Calculated properties

Formula, Case, Functional, Remark, Result
non-crystalline SiO2 with 4.1 surface OH groups per square nanometer, "reaction O-H* + Ru(EtCp)2 → O-Ru(EtCp)* + EtCpH (Ru(EtCp)2 = bis(ethylcyclopentadienyl)ruthenium) at a full inhibitor layer of benzotriazole (bound by benzotriazole + OH* → C6H4N3* + H2O; 2.1 per nm²), 1.45 nm² supercell", HSE06-D3(BJ)//r²SCAN+rVV10, not checked against measurements; one patch of a glass that a learned potential made; the slab has a lower form, "reaction energy before product desorption, relative to the separated reactants 0.85 eV"
*Hf(NH)Cl → *HfNCl + *H on the Hf/N-terminated HfN(100) facet, -, r²SCAN+rVV10//rev-vdW-DF2, this method puts whole depositions too far uphill; the program warned about an electronic state, ΔE_rxn (species adsorbed separately) 0.29 eV
the reaction CH3* → CH2* + H* on Cu(111), -, r²SCAN+rVV10//rev-vdW-DF2, not checked against measurements, ΔE_rxn (species adsorbed separately) 0.71 eV
reaction CHCCHCCCHCHO* + O* → CHCCHCCCHCO* + OH* on the Ru(10-11) surface, -, r²SCAN+rVV10//rev-vdW-DF2, not checked against measurements, ΔE_rxn (species adsorbed separately) -0.09 eV